Simulation summary

r²SCAN gives the point defect Ca_Cd in tetragonal Cu2CdGeTe4 (space group No. 121) (1 out of 4) a lattice constant a of 6.254 Å, a lattice constant c of 11.92 Å, a mean distance from the doped site to its 4 nearest neighbours of 2.999 Å and a change in volume per atom of 1.621 %. r²SCAN gives the point defect P_Te in sulvanite-type Cu3TaTe4 (1 out of 16) a lattice constant a of 5.935 Å, a mean distance from the doped site to its 4 nearest neighbours of 2.318 Å and a change in volume per atom of -1.318 %.